{"formula": "NbS2H", "sg": "R3m", "xc": "HSE06+D3(BJ)", "formation energy per atom [eV/atom]": -1.07}
{"formula": "PtCoNi", "sg": "P3m1", "xc": "DFT (PBEsol)", "formation energy per atom [eV/atom]": 0.06}
{"formula": "InGa6As5Sb2", "sg": "Imm2", "xc": "vdW-DF-cx", "remark": "doubtful: it includes the strain energy of another functional's geometry", "formation energy per atom [eV/atom]": -0.23}
{"formula": "ScInGa2S6", "sg": "Imm2", "xc": "MACE-MPA-0 (machine-learned potential)", "formation energy per atom [eV/atom]": -0.84}
{"formula": "InYO2", "sg": "Pmmm", "xc": "DFT (r2SCAN)", "formation energy per atom [eV/atom]": -2.26}
{"formula": "C14H10As4", "sg": "P-1", "xc": "rVV10", "formation energy per atom [eV/atom]": 0.08}
{"formula": "Ge7C", "sg": "Pmm2", "xc": "PET-OMat-S (machine-learned potential)", "formation energy per atom [eV/atom]": 0.26}
{"formula": "Ba2RuMgN", "sg": "P4/mmm", "xc": "SevenNet-0 (machine-learned potential)", "formation energy per atom [eV/atom]": -0.14}
{"formula": "FeCoSe3", "sg": "Cmc21", "xc": "DFT (LDA)", "remark": "doubtful: it includes the strain energy of another functional's geometry", "formation energy per atom [eV/atom]": -0.29}
{"formula": "Al2B6P2Sb5As", "sg": "Cm", "xc": "MS-B86bl", "remark": "doubtful: it includes the strain energy of another functional's geometry", "formation energy per atom [eV/atom]": 0.29}
{"formula": "CsRbCu2SSe", "sg": "Amm2", "xc": "hybrid DFT (HSE06)", "formation energy per atom [eV/atom]": -0.87}
{"formula": "C3H3N7S3", "sg": "P-1", "xc": "rVV10", "formation energy per atom [eV/atom]": 0.26}
{"formula": "Hf2SnSiO8", "sg": "Cmm2", "xc": "DFT (PBEsol)", "formation energy per atom [eV/atom]": -2.87}
{"formula": "Re3SSe5", "sg": "Cm", "xc": "rev-vdW-DF2", "formation energy per atom [eV/atom]": -0.22}
{"formula": "Zr3HfCN3", "sg": "P4/mmm", "xc": "DFT (LDA)", "remark": "doubtful: it includes the strain energy of another functional's geometry", "formation energy per atom [eV/atom]": -1.91}
{"formula": "FeMoO4Cl", "sg": "P4/nmm", "xc": "vdW-DF-C09", "remark": "doubtful: it includes the strain energy of another functional's geometry", "formation energy per atom [eV/atom]": -1.68}
{"formula": "AgCuCdSiSe4", "sg": "I-4", "xc": "PET-OMat-S (machine-learned potential)", "formation energy per atom [eV/atom]": -0.37}
{"formula": "Ca2Ir3Sn", "sg": "R-3m", "xc": "MACE-MPA-0 (machine-learned potential)", "formation energy per atom [eV/atom]": -0.47}
{"formula": "CoNi3GeSi3", "sg": "R3", "xc": "hybrid DFT (HSE06)", "formation energy per atom [eV/atom]": -0.33}
{"formula": "CuAl2NSe2", "sg": "I-4m2", "xc": "WC", "remark": "doubtful: it includes the strain energy of another functional's geometry", "formation energy per atom [eV/atom]": -0.70}
{"formula": "Au2Ga2C3", "sg": "R3m", "xc": "DFT (PBEsol)", "formation energy per atom [eV/atom]": 1.10}
{"formula": "Ag3NbSeTe3", "sg": "Ima2", "case": "Cm order with 42% unlike pairs", "xc": "DFT (LDA)", "remark": "doubtful: it includes the strain energy of another functional's geometry", "formation energy per atom [eV/atom]": -0.09}
{"formula": "TaTiSn2Se8", "sg": "C2/m", "xc": "hybrid DFT (HSE06)", "remark": "doubtful: it includes the strain energy of another functional's geometry", "formation energy per atom [eV/atom]": -0.69}
{"formula": "HfPo", "sg": "Fm-3m", "xc": "DFT (PBEsol)", "formation energy per atom [eV/atom]": 0.26}